{"formula": "(101) face of α-cristobalite (SiO2) bearing 4.9 single silanols (≡Si–OH) per square nanometre", "case": "reaction O-AlH2(NMe3)* + H2O → O-AlH(OH)(NMe3)* + H2 (co-reactant's ligand exchange; following O-H* + AlH3(NMe3) → O-AlH2(NMe3)* + H2; the grafted Al is bonded to one O of the surface), 1.63 nm² cell", "xc": "transition-state theory on rev-vdW-DF2//r2SCAN+rVV10", "remark": "r2SCAN+rVV10 missed its lab check on barriers; a higher saddle may lie on the way", "log10 of the rate constant (s⁻¹) for reaction from the adsorbed state at 300 °C": 8.0, "log10 of the rate constant (s⁻¹) for reaction from the adsorbed state at 400 °C": 8.5}